r²SCAN+rVV10 predicts that amorphous Hf60La30Si10 oxide (remark: a learned potential made the glass) has an amorphous limit of thermal conductivity (Cahill–Pohl) at 300 K of 0.83 W m⁻¹ K⁻¹, a κ_min (Cahill-Pohl, high-T limit) of 0.91 W m⁻¹ K⁻¹, a vL of 4.61 km s⁻¹ and a transverse sound velocity of 2.37 km s⁻¹.
r²SCAN+rVV10 predicts that amorphous Zr47Al29Ta24 oxide (remark: a learned potential made the glass) has an amorphous limit of thermal conductivity (Cahill–Pohl) at 300 K of 1.1 W m⁻¹ K⁻¹, a κ_min (Cahill-Pohl, high-T limit) of 1.2 W m⁻¹ K⁻¹, a vL of 5.63 km s⁻¹ and a transverse sound velocity of 3.02 km s⁻¹.
r²SCAN+rVV10 predicts that amorphous ZrO₂-HfO₂ (molar ratio 80:20) (remark: a learned potential made the glass) has an amorphous limit of thermal conductivity (Cahill–Pohl) at 300 K of 1.0 W m⁻¹ K⁻¹, a κ_min (Cahill-Pohl, high-T limit) of 1.2 W m⁻¹ K⁻¹, a vL of 5.60 km s⁻¹ and a transverse sound velocity of 2.92 km s⁻¹.
r²SCAN+rVV10 predicts that amorphous La₀.₆₁Al₀.₃₉O₀.₆₁N₀.₅₉ (remark: a learned potential made the glass) has an amorphous limit of thermal conductivity (Cahill–Pohl) at 300 K of 0.81 W m⁻¹ K⁻¹, a κ_min (Cahill-Pohl, high-T limit) of 0.89 W m⁻¹ K⁻¹, a vL of 5.05 km s⁻¹ and a transverse sound velocity of 2.53 km s⁻¹.
r²SCAN+rVV10 predicts that amorphous (Al₂O₃)₀.₇₀₂(MgO)₀.₂₄₆(Ta₂O₅)₀.₀₅₃ (remark: a learned potential made the glass) has an amorphous limit of thermal conductivity (Cahill–Pohl) at 300 K of 1.3 W m⁻¹ K⁻¹, a κ_min (Cahill-Pohl, high-T limit) of 1.7 W m⁻¹ K⁻¹, a vL of 7.05 km s⁻¹ and a transverse sound velocity of 3.87 km s⁻¹.
r²SCAN+rVV10 gives amorphous Sb32As28S40 (remark: a learned potential made the glass; its conductivities tend to be high) an amorphous limit of thermal conductivity (Cahill–Pohl) at 300 K of 0.32 W m⁻¹ K⁻¹, a κ_min (Cahill-Pohl, high-T limit) of 0.33 W m⁻¹ K⁻¹, a vL of 2.57 km s⁻¹ and a transverse sound velocity of 1.38 km s⁻¹.
r²SCAN+rVV10 gives amorphous In₅Ge₈Se₈₇ (at.%) (remark: a learned potential made the glass; its conductivities tend to be high) an amorphous limit of thermal conductivity (Cahill–Pohl) at 300 K of 0.25 W m⁻¹ K⁻¹, a κ_min (Cahill-Pohl, high-T limit) of 0.25 W m⁻¹ K⁻¹, a vL of 2.10 km s⁻¹ and a transverse sound velocity of 1.13 km s⁻¹.
r²SCAN+rVV10 gives amorphous Ga₆Ge₂₅Sb₁₄Se₅₅ (at.%) (remark: a learned potential made the glass; its conductivities tend to be high) an amorphous limit of thermal conductivity (Cahill–Pohl) at 300 K of 0.31 W m⁻¹ K⁻¹, a κ_min (Cahill-Pohl, high-T limit) of 0.32 W m⁻¹ K⁻¹, a vL of 2.55 km s⁻¹ and a transverse sound velocity of 1.39 km s⁻¹.